N on O's site near the interface of SiO2 on the polar faces of Al0.25Ga0.75N (2.1 Å into the amorphous SiO2 from interface 2, the N face, (000-1), of Al0.25Ga0.75N against SiO2, at a site bonded to 1 Ga + 1 Si) was studied in TASK (remark: one site in one model; shallow levels aren't counted), where its most stable defect charge state with the Fermi energy at the valence-band maximum of Al<sub>0.25</sub>Ga<sub>0.75</sub>N equals 2 e and its q(E<sub>F</sub> = E<sub>CBM</sub>), Al<sub>0.25</sub>Ga<sub>0.75</sub>N equals -1 e.
Within HSE, an N vacancy with added H near the interface of Si<sub>3</sub>N<sub>4</sub> on the polar faces of Al<sub>0.25</sub>Ga<sub>0.75</sub>N (Al<sub>0.25</sub>Ga<sub>0.75</sub>N side of interface 1 with Si<sub>3</sub>N<sub>4</sub> (Al<sub>0.25</sub>Ga<sub>0.75</sub>N(0001), metal polarity), distance 1.4 Å) (remark: one site in one model; shallow levels aren't counted; the passivant doesn't stay bonded at the defect; its depth differs with its charge) is found to have a most stable defect charge state with the Fermi energy at the valence-band maximum of Al<sub>0.25</sub>Ga<sub>0.75</sub>N of 4 e and a q(E<sub>F</sub> = E<sub>CBM</sub>), Al<sub>0.25</sub>Ga<sub>0.75</sub>N of 0.00 e.